Ti2Nb3N5 (space group No. 139), (110) facet, 6.5 Å thick by r2SCAN -> workfunction 2.82 eV
orthorhombic CaGe2O5, In_{Ge} defect (6-fold site), on 1 of 8 sublattice sites by r2SCAN -> lattice constant a 7.388 Å, cell length b 8.364 Å, c-axis length 5.836 Å, average distance from the dopant site to its 6 nearest neighbors 2.106 Å, ΔV_atom/V_atom 3.881 %